## Ti2Pd9Ge (P4/mmm), substitutional gold on the palladium site (site 3 of 4), 1-in-36 replacement
HISS results
density of states within about 0.4 eV of the Fermi level: 0.228 states/eV per atom

## In5N3As2(11-20) surface (R-3m), 5.2 Å thick layer
DFT-r2SCAN results
remark: doubtful: the gap is so narrow that the bands may be crossed or inverted
calculated band gap: 0.13 eV